Simulation summary

When Cd_Mg in Mg3NH3 in Pm-3m (1 in 12) is calculated with DFT-PBEsol, the substitution energy is 2.18 eV.

When Na3BaSr2P3 in Amm2 is calculated with DFT-PBEsol, the crystallographic density D_x is 3.415 g/cm^3, the ⟨d_NN⟩ is 2.996 Å, the a-axis length is 4.507 Å, the b is 13.41 Å, the lattice constant c is 7.631 Å and the mean Sr–neighbor distance (11 nearest neighbors) is 3.381 Å.

We ran DFT-PBEsol on TaW6 in C2/m and found that its closest atom–atom distance is 2.720 Å.

We ran DFT (r2SCAN) on the (110) surface of Pb2SSe in P4mm (9.2 Å film) and found that its E_vac − E_VBM is 4.69 eV.